Computed values

A surface Ru atom (bonded to 6 Al and 4 Ru, and to Cl of the adsorbate; 0.1 Å above the adsorbate-free surface's top heavy atom; one of 2 alike) beside reacted AlMe2Cl (split into C2H6Al (on Ru) and Cl (on Al and Ru)) on clean RuAl(110) slab (coverage = 1.00/nm2) was studied in PBEsol ΔSCF on r²SCAN+rVV10 geometries (remark: its lab check passed, but had no case like this; other products may be lower), where its Ru 3d5/2 relative binding energy (substrate line set to zero) equals -0.04 eV.